DFT results

GaNiY (Pnma, orthorhombic), (010) facet, 8.5 Å film
functional: rev-vdW-DF2
work function Φ: 3.84 eV

Co₂CsP₂ (I4/mmm, tetragonal), (100) facet, 12.7 Å film
functional: DFT (PBEsol)
work function Φ: 3.74 eV

TaNb2Al (P4/mmm), (110) surface, 9.5 Å film
functional: r2SCAN+SOC
work function Φ: 4.80 eV

Ru₅Zr₄Y (P4/mmm, tetragonal), (110) facet, 4.6 Å film
functional: HSE06 hybrid DFT
work function Φ: 3.93 eV

PdMnTe₄, film with its surfaces parallel to the (010) planes, about 8 Å thick ({11-20} on the underlying hexagonal axes), with Cd for the outermost Mn
functional: HSE06 hybrid DFT
remark: doubtful
work function Φ: 4.55 eV

FeCo2Pt, (100) film, about 7 Å thick
functional: HISS
work function Φ: 4.41 eV

Al₂Ag₂Y (P4/nmm, tetragonal), (110) facet, 8.5 Å film
functional: N12
work function Φ: 3.86 eV

TiErGe, film with its surfaces parallel to the (001) planes, about 8 Å thick, with Gd for the outermost Er
functional: LDA+U
work function Φ: 2.95 eV